At the rev-vdW-DF2 level, monoclinic ZnGeO2 (Cm, No. 8) shows a formation energy from the elements of -1.28 eV/atom. At the SevenNet-l3i5 (machine-learned potential) level, orthorhombic ScInTe2H2 (Pmm2, No. 25) (remark: doubtful: it relaxed to a cell whose proportions differ from the given one's by over 8%) shows a formation energy from the elements of -0.38 eV/atom.